Simulation summary

cation-ordered orthorhombic zinc titanium nitride(010), film thickness 9.7 Å / r2SCAN+rVV10 / ionisation energy: 4.64 eV
tetratantalum hafnium pentacarbide(001) (I4/m), film thickness 6.7 Å / r²SCAN / workfunction: 3.21 eV
MoV3 (Fm-3m), neutral Va_{V} (next to 8 V), V-rich limit, 32-atom supercell / mBEEF (remark: doubtful: it includes the strain energy of another functional's geometry) / defect formation energy: 2.77 eV
SnPb4Te5(100) (I4/mmm), film thickness 9.1 Å / HSE03 / electron affinity: 3.76 eV
ZnCuAuRh (F-43m) / r²SCAN / electronic density of states near the Fermi level (within about 0.2 eV): 0.202 states/eV per atom / average v_F: 8.612 10⁵ m/s
ZnAg11Ca (P-1), neutral Zn_{Ag} (next to 12 Ag, 1 Ca and 1 Zn), 26-atom supercell, referenced to the pure elements / HSE06 (remark: doubtful: it includes the strain energy of another functional's geometry) / defect formation energy: 0.00 eV
Cu3FrS2 (P-3m1), neutral S_{i}, 36 atoms per supercell / HSE06 / theoretical largest gap near E_F: 2.057 eV / theoretical electronic gap between occupied and empty levels: 0.872 eV
Pb2SnSSe2 (P-3m1), (11-20) surface, 8.5 Å film / HISS / electron affinity: 3.31 eV
B5N3PAs (Imm2), neutral P_{As}, 50 atoms per supercell / GFN1-xTB (tight binding) / theoretical largest gap near E_F: 1.947 eV / theoretical electronic gap between occupied and empty levels: 1.947 eV
Ni5Pt2 (C2/m) / r²SCAN / electronic density of states near the Fermi level (within about 0.2 eV): 1.115 states/eV per atom / spin polarization near the Fermi level: -75.39 % / highest spin moment of any atom: 0.867 Bohr magnetons
TiSi3O8 (P3m1) / LDA (remark: doubtful: it includes the strain energy of another functional's geometry) / enthalpy of formation: -3.14 eV per atom
Nb2WMo (P4/mmm), (110) surface, 4.5 Å film / r²SCAN / workfunction: 4.46 eV
CuRh2Hf (P4/mmm), neutral Hf_{Cu}, 32-atom supercell, referenced to the pure elements / r²SCAN / defect formation energy: -1.29 eV
SnNbS3Se (P3m1) / r2SCAN+D3(BJ)+SOC / electronic density of states near the Fermi level (within about 0.4 eV): 0.334 states/eV per atom
La2PtCu3Al4 (C222), Pb substituting for Al (site 2 of 3), 1 in 12 / r²SCAN / electronic density of states near the Fermi level (within about 0.4 eV): 0.573 states/eV per atom
GaAuZr4 (P4/mcc) / r²SCAN / a: 6.787 Å / unit-cell edge length c: 5.412 Å